Calculated properties

Q: What does GGA-PBE give for the (11-20) facet of trigonal magnesium germanium nitride (P3m1) (11.2 Å film)?
A: The electron affinity (EA) is 4.03 eV.

Q: What does GGA-PBEsol give for the (101) facet of tetragonal BeTa2 (I4/mcm) (3.8 Å film)?
A: The work function φ is 4.20 eV.

Q: What does PBE+D3(BJ) give for the (101) surface of SrCaF4 (P4/mmm) (12.9 Å film) (remark: doubtful: it includes the strain energy of another functional's geometry)?
A: The surface energy γ is 0.51 J m⁻².

Task: estimate the GGA-PBE result for a lead substitutional on sodium (Pb_{Na}) in trigonal K2NaCl3 (P-3m1) (1 in 4).
Answer: total spin magnetic moment of the cell 1 μB and maximum local spin moment 0.289 μB

Task: estimate the GGA-PBEsol result for the (001) facet of orthorhombic NiFe (Pmma) (12.9 Å film).
Answer: work function φ 4.65 eV

Q: What does GGA-PBEsol give for the (11-20) facet of rhombohedral ordered ZnS0.25Se0.75 (R3m) (9.8 Å film)?
A: The valence band maximum below the vacuum level is 5.73 eV.

Task: estimate the GGA-PBEsol result for the (100) surface of LaCuCoGe2 (I-4m2) (4.1 Å film).
Answer: surface energy γ 1.31 J m⁻²

Task: estimate the GGA-PBE result for the (110) facet of tetragonal tantalum monoarsenide (I41md) (4.9 Å film).
Answer: surface energy γ 1.48 J m⁻²

Task: estimate the GGA-PBE result for the (001) facet of monoclinic CoNiGeSi (P21) (9.2 Å film).
Answer: density of states within about 0.2 eV of the Fermi energy 0.484 states/eV per atom

Task: estimate the r²SCAN result for a neutral missing tungsten atom (V_{W}) in MoPt2-type WPt2 (27-atom cell).
Answer: density of states within about 0.4 eV of the Fermi energy 0.553 states/eV per atom

Q: What does GGA-PBE give for tetragonal SrPd2As2 (P4/nmm)?
A: The cell length a is 4.487 Å, the c-axis length is 10.17 Å, the ρ_calc is 7.306 g/cm3, the mean NN distance is 2.719 Å and the minimum interatomic distance is 2.521 Å.

Q: What does r²SCAN give for Hf2Ti3MoN6 (Cm)?
A: The density of states within about 0.4 eV of the Fermi energy is 0.394 states/eV per atom.

Task: estimate the SevenNet-0+D3(BJ) (machine-learned potential) result for an indium substitutional on molybdenum (In_{Mo}) in hexagonal ordered W0.5Mo0.5S2 (P-6m2) (1 in 4).
Answer: substitution energy E_sub 4.15 eV

Q: What does LDA give for neutral interstitial silicon (Si_{i}) in CaF2-type cobalt disilicide (24-atom cell)?
A: The density of states within about 0.4 eV of the Fermi energy is 0.208 states/eV per atom.

Task: estimate the LDA result for Ba4SeS7 (P1).
Answer: E_form -1.58 eV per atom

Task: estimate the GGA-PBEsol result for a (0001)-oriented film of Ti3In (about 7 Å thick, with Sn for the outermost In).
Answer: mean NN distance 2.842 Å, distance between the outermost atomic planes 5.072 Å and first-neighbor distance from a substitutional site to the film's host atoms 2.926 Å

Q: What does HSE06@PBE give for the (010) facet of monoclinic Mg2Be4P3N (Cm) (5.3 Å film)?
A: The valence band maximum below the vacuum level is 5.33 eV.

Q: What does r²SCAN give for monoclinic ordered Ga0.5Al0.5P0.75As0.25 (Cm)?
A: The atomic volume is 21.0 Å3/atom.

Q: What does PBE+D3(BJ) give for monoclinic ordered Hf0.75Zr0.25S0.25Se1.75 (Cm)?
A: The atomic volume is 24.0 Å3/atom.

Task: estimate the HSE06 result for an isolated sheet of H2MgO2.
Answer: valence band maximum below the vacuum level 5.75 eV

Q: What does PBE+D3 give for monoclinic ordered GeS1.25Se0.75 (Cm)?
A: The computed E_g is 0.00 eV.

When the (110) surface of GaAs (F-43m) is measured, the surface energy is 0.73 J/m² (single crystal, (110) face, indentation bend fracture).
Q: What does Tersoff (force field) give for the (110) facet of gallium(III) arsenide (18.3 Å film)?
A: The surface energy γ is 0.92 J m⁻².

Task: estimate the GGA-PBEsol result for the (11-20) facet of trigonal lanthanum yttriate (P3m1) (7.6 Å film).
Answer: electron affinity (EA) 1.30 eV

Task: estimate the GGA-PBE result for the (010) facet of MnP-type palladium monogermanide (3.6 Å film).
Answer: density of states within about 0.4 eV of the Fermi energy 0.518 states/eV per atom

Q: What does r2SCAN+D3(BJ) give for triclinic Hf4TiSnS12 (P-1)?
A: The E_form is -1.59 eV per atom.

Task: estimate the GGA-PBE result for an arsenic substitutional on silicon (As_{Si}) (4-fold site) in tetragonal ZrCuSi2 (P4/nmm) (under -1% of biaxial strain in the (001) plane (on the ordered crystal's own axes), 1 in 16).
Answer: cell length a 3.673 Å, c-axis length 9.231 Å, average distance from the dopant site to its 4 nearest neighbors 2.491 Å and change in cell volume per atom 0.561 %

Task: estimate the GGA-PBE result for the (001) facet of tetragonal In2WO6 (P42/mnm) (19.3 Å film).
Answer: surface energy γ 1.09 J m⁻²

Q: What does GGA-PBE give for the (001) facet of titanium mononitride (10.6 Å film)?
A: The surface energy γ is 1.24 J m⁻².

Task: estimate the GGA-PBE result for the (101) facet of tetragonal cobalt distannide (I4/mcm) (8.2 Å film).
Answer: work function φ 4.31 eV

Q: What does r²SCAN give for a silicon substitutional on arsenic (Si_{As}) (site 3 of 3) in rhombohedral Ga6As5Sb (R3) (20% Si)?
A: The cell length a is 6.969 Å, the average distance from the dopant site to its 4 nearest neighbors is 2.394 Å and the change in cell volume per atom is -0.803 %.

Q: What does GGA-PBE give for Mn (Fm-3m)?
A: The density of states within about 0.4 eV of the Fermi energy is 1.444 states/eV per atom.

Task: estimate the r²SCAN result for L12 AgAu3 (Pm-3m).
Answer: density of states within about 0.4 eV of the Fermi energy 0.271 states/eV per atom